Calculated properties

crystal	symmetry	case	theory	remark	result
cubic O$_3$SrTi	Pm$\bar{3}$m	interstitial boron	r2SCAN with HSE06 band edges	a lower state may be missing	upper limit of the stable charge-state range 3 e; lowest stable defect charge state 0.00 e
amorphous SiO2 with 4.1 OH per nm²	-	band of the Si-O stretch of OH bonded to Si (mixed with the motion of the slab's own bonds; bend of OH bonded to Si; the lower in wavenumber of 2 such; 3 modes per cell) at the reacting site after the step O-H* + HfCl4 → O-HfCl3* + HCl, 1.5 nm² cell	PBEsol	not checked against measurements; one small patch, and a learned potential made the glass; the product may have lower forms	infrared band strength per cell for out-of-plane polarisation 58 km/mol
AlHI2 adsorbed on Al-terminated RuAl(100)	-	-	r2SCAN+rVV10//rev-vdW-DF2	the same calculation in rev-vdW-DF2 missed its lab check	ΔE$_{ads}$ (negative for stable adsorption) -3.01 eV; formation energy E$_f$ with respect to solid aluminum and gaseous HI and H$_2$ -4.46 eV
the gas-phase dissociation Ti(C5Me5)(OMe)3⁻ → Ti(C5Me5)(OMe)2 + OCH3⁻	-	-	ωB97M-V//ωB97X-D3(BJ)	not checked against measurements	ΔE$_{diss}$(0 K) 2.62 eV
isolated neutral Kr–Rb atom pair	-	lowest potential curve found, separated-atom asymptote set to zero	scalar-relativistic PBE0	not checked against measurements	interaction potential at an internuclear distance of 0.7 Å 675.0 eV; interaction potential at an internuclear distance of 0.8 Å 423.8 eV; interaction potential at an internuclear distance of 0.9 Å 281.4 eV; interaction potential at an internuclear distance of 1 Å 192.3 eV; interaction potential at an internuclear distance of 1.1 Å 133.4 eV; interaction potential at an internuclear distance of 1.2 Å 94.44 eV
SiI$_3$OH on the Si-terminated (110) surface of Mo$_3$Si	-	-	rev-vdW-DF2	-	shortest Si_ads–Si_surf distance 2.45 Å; d(I_ads–Mo_surf), shortest 2.87 Å; length of the O–H bond in the adsorbed state 0.97 Å; length of the O–Si bond in the adsorbed state 1.66 Å; length of the longest Si-I bond within the adsorbed species 2.81 Å
amorphous Si$_3$N$_4$ film surface with NH$_2$ and NH site densities of 4.3 and 4.3 nm⁻², respectively	-	MoO2Cl2 adsorbed on a full inhibitor layer of butanoic acid (bound by nPrCOOH + NH2* → C4H7O2* + NH3; 4.3 per nm²), less one molecule per cell,, lateral cell area: 1.16 nm²	HSE06-D3(BJ)//r2SCAN+rVV10	not checked against measurements; one patch of a glass that a learned potential made; the slab has a lower form	adsorption energy for molecular (undissociated) adsorption, negative if favourable -0.88 eV
amorphous multicomponent oxide with In, Ga and Zn cations in a mole ratio of 1:1:2	-	O atom (bonded to 1 Ga and 2 Zn; 2.85 Å from the defect) at an O vacancy holding two H (charge +2; as one H on metal and a hydroxyl; the missing O was bonded to 1 In and 3 Zn; nearest metals Zn at 2.0 Å, Zn at 2.0 Å, In at 2.1 Å, Zn at 2.4 Å and Zn at 3.6 Å)	r²SCAN	not checked against measurements; a learned potential made the glass; without the cell's charged background, about 0.2 eV higher per unit of positive charge; with the core hole its sign may differ	initial-state O 1s core-level binding energy shift relative to the O average in the defect-free film 0.04 eV; defect-induced initial-state shift in the O 1s binding energy of the same atom 0.39 eV
gaseous MoO2Cl2(OMe2)	-	name: dichloro(dimethyl ether)dioxomolybdenum	PBE0-D3(BJ)//ωB97X-D3(BJ)	not checked against measurements	first vertical ionization energy 10.57 eV; adiabatic ionization energy (cation is a weakly bound complex of fragments) 9.47 eV; vertical electron affinity 1.33 eV; adiabatic electron affinity for forming the anion as weakly bound fragments 2.44 eV; vertical detachment energy (VDE) of the anion as a loosely bound fragment complex 3.29 eV
amorphous In-Zn-O with In:Zn = 1:2	-	Zn atom (neighbours O at 1.96, 1.99, 2.03, 2.11 and 2.20 Å; H at 2.16 Å; nearest metal In at 2.94 Å; 2.16 Å from the defect) at interstitial H (charge 0; as H on metal; nearest metals Zn at 2.2 Å, In at 2.5 Å, In at 2.6 Å, In at 2.9 Å and Zn at 3.0 Å)	HSE06 on r2SCAN geometries	a learned potential made the glass; the structure isn't a minimum in HSE06; the isotropic part lacks core polarization; this form is never the stable one in HSE06	isotropic ⁶⁷Zn hyperfine coupling constant -22.4 MHz; smallest-magnitude principal value of the ⁶⁷Zn hyperfine tensor -18.4 MHz; principal ⁶⁷Zn hyperfine coupling constant of intermediate magnitude -23.5 MHz; largest-magnitude principal value of the ⁶⁷Zn hyperfine tensor -25.4 MHz
Zn at the Σ11 symmetric tilt grain boundary of bcc Mo with boundary plane (332) and tilt axis [1$\bar{1}$0]	-	1 solute atom per 0.93 nm²	r²SCAN	not checked against measurements	solute energy at the most stable free-surface site on either side of the fracture, relative to substitutional solution in bulk Mo (negative = segregates) -1.42 eV
amorphous TiO$_2$ with 4.1×10¹⁴ OH/cm²	-	reaction MoCl5 → MoCl4* + Cl* at a full inhibitor layer of (dimethylamino)trimethylsilane (bound by SiMe3(NMe2) + H* → SiC3H9* + C2H7N; 3.4 per nm²), less one molecule per cell,, 1.46 nm² supercell, gas pressure 10 Pa	transition-state theory on r2SCAN+rVV10	not checked against measurements; from a constrained structure, not a true saddle; one patch of a glass that a learned potential made; with estimated vibrations	log₁₀ of the Arrhenius prefactor for the surface reaction starting from the adsorbed state, in s⁻¹, at 400 °C 13.2; decadic logarithm of the rate coefficient in s⁻¹ for reaction out of the adsorbed state at 400 °C 11.1
C	Fd-3m	O on C's site, charge +1, spin 1/2, about C3v symmetry, nucleus: C with 4 C at 1.54 to 1.55 Å, 2.52 Å from the atom with the most spin, mean of 6 alike	r2SCAN on HSE06 geometries	in a test radical the isotropic part was over 25% off the all-electron value	¹³C Fermi contact term a 11.4 MHz; anisotropic ¹³C HFC A$_{aniso}$ (A∥ = A$_{iso}$ + 2A_aniso) 1.39 MHz
V_O near the SiO$_2$/Si(001) interface	-	0.0 Å into the Si from interface 1, total charge +1, reaction: Si-H-Si → Si-Si + H on a nearby anion	HISS	one path at one site in one model; not checked against measurements	total-energy change from initial to final state 0.34 eV
zinc-blende BN	-	interstitial hydrogen, q = 0, S = 1/2, approximately C_3v symmetry	HSE06	-	net spin magnetization summed over all B sites 0.56 electrons; net spin magnetization summed over all H sites 0.15 electrons; net spin magnetization summed over all N sites 0.28 electrons
MgO	Fm-3m	Gd on Mg's site, charge +1	r²SCAN	-	off-center displacement of Gd 0.00 Å
isolated neutral Xe–Pt atom pair	-	lowest potential curve found, separated-atom asymptote set to zero	scalar-relativistic r2SCAN	not checked against measurements; lacks spin-orbit coupling, which matters here	interaction potential at an internuclear distance of 2 Å 2.134 eV; interaction potential at an internuclear distance of 2.2 Å -0.003 eV; interaction potential at an internuclear distance of 2.4 Å -0.504 eV
amorphous Al$_2$O$_3$ with 7.2×10¹⁴ OH/cm²	-	reaction Mo(MeCp)(CO)2(NO) → Mo(MeCp)(CO)(NO)* + CO (Mo(MeCp)(CO)2(NO) = dicarbonyl(methylcyclopentadienyl)(nitrosyl)molybdenum), lateral cell area: 1.11 nm²	ωB97M-V//r2SCAN+rVV10	r2SCAN+rVV10 missed its lab check on barriers; one patch of a glass that a learned potential made; the slab has a lower form	ΔE‡ (from the adsorbed state) 1.08 eV; E$_{TS}$ − E(separated reactants) -0.19 eV
cubic AlAs	-	interstitial hydrogen, charge state +1, free-carrier scattering neglected, defect concentration 1 × 10²⁰ cm⁻³	HSE06 (partly with r2SCAN force constants) + T-matrix and Boltzmann transport	the same calculation in r2SCAN missed its lab check on dopants that give free carriers; the defect's scattering is probably a little low; rough, as an atom is too loosely held to be harmonic	suppression of the phonon thermal conductivity at 300 K 66 %; additional thermal resistivity at 300 K 20 m K/kW
metathesis reaction SiF$_4$ + SiH$_3$N(CH$_3$)$_2$ → SiF$_3$N(CH$_3$)$_2$ + SiH$_3$F in the gas phase	-	-	ωB97X-D3(BJ)	-	r(Si–N) for the bond formed in the first product 1.67 Å; Mayer bond order (MBO) of the newly formed Si–N bond in the first product 1.26; partial atomic charge (Hirshfeld) on Si in product 1 0.60 e; length of the newly formed Si–F bond in the second product 1.61 Å; Mayer bond order (MBO) of the newly formed Si–F bond in the second product 1.06; q$_{Hirshfeld}$(Si) in product 2 0.43 e
Cu at the coincidence interface of Ru(0001) with Ti(0001)	-	one solute atom per 1.01 nm², matched at 16:13 surface cells, rotated by 13.9°, Ti strained by 2.2% and 2.2%	PBEsol	not checked against measurements; an idealized interface, with no sites tried inside the Ti	impurity segregation energy from substitutional solution in bulk ruthenium, energetically most favourable site (negative if bound) -0.62 eV
adsorbed PH$_3$ on clean NiAl(110)	-	adsorbed as the whole molecule, 1.08 per square nanometre	vdW-DF2	the same calculation in r2SCAN+rVV10 missed its lab check	binding energy to the surface (negative if bound) -0.44 eV
gaseous ReO2H⁺	-	doublet, cation of: hydridodioxorhenium	ωB97X-D3(BJ)	-	harmonic wavenumber of normal mode 1 of 6 in order of increasing frequency 369 cm-1; harmonic wavenumber of normal mode 2 of 6 in order of increasing frequency 541 cm-1; harmonic wavenumber of normal mode 3 of 6 in order of increasing frequency 736 cm-1; harmonic wavenumber of normal mode 4 of 6 in order of increasing frequency 1088 cm-1; harmonic wavenumber of normal mode 5 of 6 in order of increasing frequency 1163 cm-1; harmonic wavenumber of normal mode 6 of 6 in order of increasing frequency 2210 cm-1
adsorbate-free m-HfO$_2$(001)	-	etch step CH3F(g) → CH3 (on 1 O) + F (on 2 Hf) (CH3F breaking its C-F bond), lateral cell area of 1.06 nm²	r2SCAN+rVV10	the surface is metastable, as it has a lower form	zero-point correction to the activation barrier from the adsorbed state -0.08 eV; zero-point energy correction to the transition-state energy, relative to the separated reactants -0.02 eV; zero-point correction to the adsorption energy before reaction 0.06 eV; difference in zero-point vibrational energy between the product and the separated reactants 0.06 eV
Si$_{0.25}$Ge$_{0.75}$(001) 2×1 surface with spectator H adatoms away from the reaction site, its in-plane lattice fixed to that of Si (−3.0% strain)	-	reaction Si2H6(g) → SiH3* + SiH3* (dissociative adsorption) at the two atoms of one dimer (bare Si and bare Si), 2.36 nm² slab cell	transition-state theory on rev-vdW-DF2//r2SCAN+rVV10	r2SCAN+rVV10 missed its lab check on barriers; one random arrangement of the alloy	common logarithm of the barrier-crossing frequency per free site, in s⁻¹, from the gas at 1 Torr and 300 °C 0.8; common logarithm of the barrier-crossing frequency per free site, in s⁻¹, from the gas at 1 Torr and 400 °C 0.9; common logarithm of the barrier-crossing frequency per free site, in s⁻¹, from the gas at 1 Torr and 500 °C 1.0; log10 of the surface reaction rate constant in s⁻¹, starting from the adsorbed state, at 300 °C 8.0; log10 of the surface reaction rate constant in s⁻¹, starting from the adsorbed state, at 400 °C 8.6; log10 of the surface reaction rate constant in s⁻¹, starting from the adsorbed state, at 500 °C 9.0
missing O atom near the interface of amorphous HfO$_2$ with amorphous In$_2$O$_3$	-	with the Fermi level at the a-In$_2$O$_3$ VBM and O$_2$ molecules as reference state, 0.7 Å into a-HfO$_2$ from interface 2, bonds to 2 hafnium and 2 indium	HSE06	one site in one model; a nearby site is lower; a lower state of another sort isn't counted; not converged with the cell's size; a lower structure may be missing; not checked against measurements	formation energy for a defect charge of +2 -1.69 eV
surface step SiH$_3$OC(CH$_3$)(CHC(CH$_3$)(O))* → SiH$_2$OC(CH$_3$)(CHC(CH$_3$)(O))* + H* on the Rh(211) surface	-	-	harmonic transition-state theory on RPBE//rev-vdW-DF2	it probably has a faster way to split; the saddle is mainly another motion than the bond's breaking	log10(k$_{rev}$/s⁻¹) at 300 °C, per site at unit coverages -2.5; log₁₀ of the surface reaction probability per collision from the gas phase at 300 °C -1.7
dissociation of gaseous HfCl$_3$Br⁺ into HfCl$_2$Br and Cl⁺	-	-	ωB97M-V//ωB97X-D3(BJ)	not checked against measurements	ΔE$_{diss}$(0 K) 7.33 eV
reaction Al(CH3CH(CH2)CH3)(N(CH3)2)* → Al(CH3CH(CH2)CH3)* + N(CH3)2* on Al-terminated Al3Ti(110)	-	-	RPBE//rev-vdW-DF2	this method puts whole depositions too far uphill	reaction energy with each species adsorbed separately 0.16 eV
gas-phase reaction GeH3(NHtBu) → GeH3(NH2) + Me2C=CH2	-	-	transition-state theory on ωB97M-V//PBE0-D3(BJ)	not checked against measurements	log10 of the high-pressure-limit rate constant in s⁻¹ at 200 °C -18.0; log10 of the high-pressure-limit rate constant in s⁻¹ at 300 °C -12.5; log10 of the high-pressure-limit rate constant in s⁻¹ at 400 °C -8.6
H-doped Σ5 (310)[001] symmetric tilt grain boundary in fcc Cu	-	interstitial, 1.24 solute atoms/nm²	r2SCAN + Landauer transport	this method missed its lab check on pure metals' clean boundaries; may not be converged	solute-induced increase in specific grain boundary resistance 0.019 fΩ m²; Sharvin-corrected specific resistance 0.171 fΩ m²; ⟨R⟩, average electron reflection probability 16.4 %; specific Landauer conductance (per unit area) 0.9564 ×10¹⁵ S/m²
amorphous multicomponent oxide with In, Ga and Zn cations in a mole ratio of 4:2:3	-	O atom (bonded to 1 In and 2 Zn at 1.93 to 2.06 Å), pristine structure from quench run 1	r2SCAN with semicore states	such values missed their lab check; a learned potential made the glass	¹⁷O QCC (C_Q) 5.66 MHz